compound	symmetry	case	method	remark	result
bixbyite In2O3	Ia-3	Al on In's site, charge +1, spin 1/2, on the In site with 6 O at a mean 2.19 Å, about C2 symmetry, nucleus: In with 6 O at 2.13 to 2.25 Å, 4.21 Å from the atom with the most spin, mean of 2 alike	DFT-HSE06	-	quadrupolar coupling constant C_Q of ¹¹⁵In -103 MHz; EFG asymmetry parameter η 0.39; Voronoi spin population of the atom 0.000 electrons
InGaZnO4	P2/m, No. 10	In-site Hf next to a Zn vacancy (Hf_In–V_Zn), Ga and Zn ordered in rows, charge 0, spin 1/2, on the In site with 6 O at a mean 2.19 Å, about C1 symmetry, nucleus: In with 6 O at 2.11 to 2.24 Å, 4.75 Å from the atom with the most spin	DD-PBE0 on HSE06 geometries	this charge is never the stable one; the sign means little, as η is near 1	quadrupolar coupling constant C_Q of ¹¹⁵In 176 MHz